Ca2LaTaN4 (Pmn21), hole transport | r²SCAN + spin-orbit coupling | Seebeck coefficient at 600 K (doping 1e+18 per cm³): 728 μV/K | Seebeck coefficient at 600 K (doping 1e+19 per cm³): 530 μV/K | Seebeck coefficient at 600 K (doping 1e+20 per cm³): 333 μV/K | Seebeck coefficient at 600 K (doping 1e+21 per cm³): 154 μV/K
EuZnSbF (P4/nmm) | r²SCAN | mean phonon frequency (Eu): 85 cm-1 | mean phonon frequency (Zn): 118 cm-1 | mean phonon frequency (Sb): 113 cm-1 | mean phonon frequency (F): 224 cm-1
SrFeF4 (I4/mcm) | r²SCAN+U | highest phonon frequency: 525 cm-1 | highest longitudinal phonon frequency at gamma: 524 cm-1 | mean phonon frequency: 227 cm-1 | Debye temperature of the mean phonon frequency: 436 K | widest phonon gap: 46 cm-1 | zero point energy: 42.3 meV/atom
MgRh4Zn2Ge (P4/mmm) | r²SCAN | electron phonon coupling lambda: 0.12 | three lowest branches share of lambda: 28 % | superconducting temperature: 0.00 K | superconducting temperature anisotropic: 0.00 K | Sommerfeld coefficient with phonon enhancement: 6.0 mJ/(K² mol of formula units) | states of both spins at Fermi level: 0.28 per eV per atom
Ti3Ta2C4 (C2/m) | r²SCAN | percent change of axes for 1 percent of volume (a): 0.37 | percent change of axes for 1 percent of volume (b): 0.34 | percent change of axes for 1 percent of volume (c): 0.37
magnesium orthoarsenate (P21/c) | HSE | electronic permittivity: 2.55 | refractive index: 1.60 | birefringence: 0.037 | reflectance below the gap: 0.053 | electronic polarisability: 14.0 Å³ per formula unit
ZnInAlS4 (I-4) | r²SCAN | largest longitudinal e: 0.27 C/m² | largest longitudinal d: 3.7 pC/N | largest shear d: 6.7 pC/N | size of hydrostatic d: 0.0 pC/N | largest longitudinal g: 49.3 mV m/N | largest thickness coupling k2: 1.0 %
CsLaCdTe3 (Cmcm) | r²SCAN+rVV10 | isochoric specific heat at 298 K: 0.192 J/(g K)
Na2CaVO(PO4)2 (Pnma), calculated at 600 K | r²SCAN+U | lattice thermal conductivity: 1.6 W/(m K) | isotopically pure lattice thermal conductivity: 1.6 W/(m K) | lattice thermal conductivity in 100 nm grains: 1.6 W/(m K) | lattice thermal diffusivity: 0.52 mm²/s | isochoric heat capacity: 3.16 MJ/(m³ K) | heat capacity weighted anharmonic linewidth percent of frequency: 5.6
Cu2MgO3 (Pmmn), O 1s core level, reference: IrO2, in space group 136 | r²SCAN | binding energy from the valence band top: 528.89 eV | binding energy shift: -1.11 eV | initial state part of the shift: -2.05 eV | screening part of the shift: 0.95 eV
Li2EuGeS4 (I-42m) | r²SCAN and HSE06 | largest shear thickness coupling k2: 1.9 % | largest clamped film e31f: 0.42 C/m² | largest harvesting figure: 2.0 GPa
Cu2ZnSiTe2S2 (C2) | HSE06 + spin-orbit coupling | undoped conductivity over relaxation time (900 K): 0.00019 ×10¹⁸ per Ω m s
VIrGe (F-43m) | r²SCAN (remark: signs depend on the cell's orientation) | piezoelectric strain coefficient (d14): -9.1 pC/N
KNaSO4 (P-3m1), electrons as charge carriers | HSE06 + spin-orbit coupling | Seebeck coefficient at 900 K (doping 1e+18 per cm³): -556 μV/K | Seebeck coefficient at 900 K (doping 1e+19 per cm³): -360 μV/K | Seebeck coefficient at 900 K (doping 1e+20 per cm³): -174 μV/K
Ba4O3 (P-43m), calculated at 300 K | r²SCAN+rVV10 | lattice thermal conductivity: 6.1 W/(m K) | isotopically pure lattice thermal conductivity: 6.1 W/(m K) | lattice thermal conductivity in 100 nm grains: 3.9 W/(m K) | lattice thermal diffusivity: 4.9 mm²/s | isochoric heat capacity: 1.24 MJ/(m³ K) | heat capacity weighted anharmonic linewidth percent of frequency: 1.8
Ag3SF (R3), electrons | r²SCAN + spin-orbit coupling (remark: The undoped crystal's own electrons and holes change the coefficient by 10 μV/K or more up to 10¹⁹ per cm³ at 900 K, and the second set's often at heavier doping and lower temperature too. Those values hang on the gap, and on giving electrons and holes the same relaxation time. r2SCAN usually makes a gap too narrow. HSE06 gives these bands a gap of 1.43 eV) | highest power factor over relaxation time (300 K): 2.2 ×10¹⁰ W/(m K² s) | highest power factor over relaxation time (600 K): 6.1 ×10¹⁰ W/(m K² s) | highest power factor over relaxation time (900 K): 11 ×10¹⁰ W/(m K² s)